{"formula": "FeMo2O8(O2)", "sg": "P-1, no. 2", "xc": "r²SCAN+rVV10", "NN O–O separation [Å]": 1.20, "NN Mo–O separation [Å]": 1.68, "NN Fe–O separation [Å]": 1.86}
{"formula": "Er/AlGaSb2(001) stack", "xc": "r²SCAN with HSE06 band edges", "remark": "this method failed a lab check: a barrier's change between two contacts on one III–V crystal; this method failed a lab check: a barrier's change between two nitrides or other such compounds on Si or Ge; 4f levels left out", "Schottky barrier height for electrons [eV]": 0.01}
{"formula": "Ti4TaCo", "sg": "Cmmm, no. 65", "xc": "r²SCAN+SOC", "orbital magnetic moment of tantalum with spins along the b axis [μB]": -0.040, "mL(Ta) with spins along the a direction [μB]": -0.028}
{"formula": "La2Ag3AuGa4", "sg": "P-4m2, no. 115", "case": "197Au Mössbauer resonance", "xc": "r²SCAN", "gold quadrupole splitting Δ [mm/s]": -0.55, "principal component of the electric field gradient at the gold site [×10²¹ V/m²]": -5.18, "EFG asymmetry parameter η at the Au site": 0.00}
{"formula": "ScIrO4", "sg": "P21/c", "case": "193Ir Mössbauer spectrum", "xc": "r²SCAN", "iridium quadrupole splitting Δ [mm/s]": -3.02, "principal component of the electric field gradient at the iridium site [×10²¹ V/m²]": -17.3, "EFG asymmetry parameter η at the Ir site": 0.92}
{"formula": "Al0.75In0.25N/Ga0.875In0.125N heterojunction (substrate: GaN(0001))", "xc": "HSE06+SOC", "remark": "the electron barrier from the first layer into the second missed its lab check", "conduction band offset Ec(In0.125Ga0.875N) − Ec(In0.25Al0.75N) [eV]": -0.355}
{"formula": "Cs3IrBr7", "sg": "P4/mbm, no. 127", "xc": "r²SCAN+rVV10", "principal component of the electric field gradient at the iridium site [×10²¹ V/m²]": -38.3, "EFG asymmetry parameter η at the Ir site": 0.01, "Ir quadrupolar coupling magnitude [MHz]": 757, "highest nuclear quadrupole resonance frequency of iridium [MHz]": 378}
{"formula": "Sr3Ir4Ge4", "sg": "I-43m, no. 217", "xc": "r²SCAN", "Ir quadrupolar coupling magnitude [MHz]": 85.7, "highest nuclear quadrupole resonance frequency of iridium [MHz]": 42.9}
{"formula": "Bi(0001)/WO2(100) interface", "xc": "r²SCAN+rVV10", "interface separation energy [J/m2]": 0.60, "metal–substrate work of adhesion Wa (not exceeding 2σ_metal) [J/m2]": 0.46, "Young–Dupré contact angle [degrees]": 0}
{"formula": "Ni3Cu", "sg": "C2/m, no. 12", "xc": "r²SCAN+SOC", "magnetic anisotropy constant K [MJ/m³]": 0.23, "anisotropy energy E_ani [meV per magnetic atom]": 0.021, "anisotropy field Ba [T]": 1.1}
{"formula": "Pt3GaO8", "sg": "R-3m, no. 166", "xc": "HSE", "maximum absolute site-projected moment within Pt spheres [μB]": 0.20, "maximum absolute site-projected moment within O spheres [μB]": 0.14}
{"formula": "Hf3CuAu2Zn3", "sg": "P-62m", "xc": "r²SCAN", "principal component of the electric field gradient at the gold site [×10²¹ V/m²]": 24.8, "EFG asymmetry parameter η at the Au site": 0.00, "Au quadrupolar coupling magnitude [MHz]": 328, "highest nuclear quadrupole resonance frequency of gold [MHz]": 164}
{"formula": "CNAS (Ca3Al3NbSi2O14)", "case": "W at the Nb position (W_Nb), in the growth limit that most favours this defect", "xc": "r²SCAN with HSE06 band edges", "energy of defect formation with the Fermi level at the gap centre [eV]": -0.50}
{"formula": "ZrAuZnSn", "sg": "Pmmm, no. 47", "xc": "r²SCAN", "Au quadrupolar coupling magnitude [MHz]": 237, "highest nuclear quadrupole resonance frequency of gold [MHz]": 120}
{"formula": "ScCoIn2", "sg": "Cmcm, no. 63", "xc": "r²SCAN+SOC", "magnetic anisotropy constant K [MJ/m³]": 0.099, "anisotropy energy E_ani [meV per magnetic atom]": 0.047}
{"formula": "BaSrAl", "sg": "I4mm, no. 107", "xc": "r²SCAN", "principal component of the electric field gradient at the barium site [×10²¹ V/m²]": -1.17, "EFG asymmetry parameter η at the Ba site": 0.00, "Ba quadrupolar coupling magnitude [MHz]": 6.67, "highest nuclear quadrupole resonance frequency of barium [MHz]": 3.33, "principal component of the electric field gradient at the strontium site [×10²¹ V/m²]": 3.17, "EFG asymmetry parameter η at the Sr site": 0.00}